[r²SCAN+SOC] La2YSn intermetallic (space group P4/mmm) (remark: doubtful: it includes the strain energy of another functional's geometry): formation energy per atom = -0.52 eV/atom
[DFT-LDA] GaAlP2 (space group R-3m) (remark: doubtful: it includes the strain energy of another functional's geometry): formation energy per atom = -0.30 eV/atom
[PET-OMAD-S (machine-learned potential)] Ca3Ag2Al7 (space group R-3m): formation energy per atom = -0.32 eV/atom
[MACE-MPA-0 (machine-learned potential)] Y3RuNi2 intermetallic (space group P4/mmm): formation energy per atom = -0.37 eV/atom
[r²SCAN] Sc2Cu4Ni2Ge (scandium copper nickel germanide) (space group C2/m): formation energy per atom = -0.33 eV/atom
[r²SCAN] Na3Tl2Br5 (sodium thallium bromide) (space group C2/m): formation energy per atom = -1.54 eV/atom
[PET-OMAD-S (machine-learned potential)] TaTi3Si4 (space group Cmc21): formation energy per atom = -0.79 eV/atom
[MACE-MPA-0 (machine-learned potential)] Nb3VGa2C2 (niobium vanadium gallium carbide) (space group P3m1): formation energy per atom = -0.54 eV/atom
[GGA-PBEsol] Zr2CoGe (space group Pmc21): formation energy per atom = -0.66 eV/atom
[GGA-PBEsol] V3WIr4 intermetallic (space group Imm2): formation energy per atom = -0.43 eV/atom
[r²SCAN+D3(BJ)] TiMo3S4Se2Te2 (space group Cm): formation energy per atom = -0.84 eV/atom
[GGA-PBEsol] HfNi5RuZn intermetallic (space group Amm2): formation energy per atom = -0.18 eV/atom